First-principles data

With r2SCAN + spin-orbit coupling, we obtain for Cu2CoGaO4 in P-3m1, no. 164 a valence-band spin-splitting energy of 0.00 meV, a VB spin-splitting coefficient α of 0.00 eV Å, a conduction-band spin splitting Δc of 0.00 meV and a conduction-band spin-splitting coefficient α of 0.00 eV Å.